DFT results

| crystal | system | method | remark | total Bader charge summed over the adsorbate atoms, net of nuclear charge [e] | ΔE_vac on adsorption [eV] |
|---|---|---|---|---|---|
| H2Se adsorbed on the clean, buckled-dimer Ge(100)-p(2×2) surface | molecularly adsorbed at 0.78 per nm² | r2SCAN+rVV10 | at best metastable, as a reacted form is lower in r2SCAN+rVV10 | 0.16 | -0.40 |
| NH3 on the fluorinated (0001) surface of wurtzite ZnO, bridging F density 5.6 nm⁻² | molecularly adsorbed at 0.92 per nm² | r2SCAN+rVV10 | the slab has an unscreened polarization field; a bond of the surface opens | 0.13 | -0.65 |